Crystal & Space group & Case & Theory & Result \\
\hline
Al$_{2}$PSb & R3m, rhombohedral & - & PET-OMat-S (machine-learned potential) & largest normal-mode wavenumber at the simulation cell's Brillouin-zone center 405.1 cm-1 \\
Co$_{2}$GeSi & P2$_{1}$, monoclinic & (001) surface plane, 9.0 Å thin film & WC & surface energy 2.24 J m-2 \\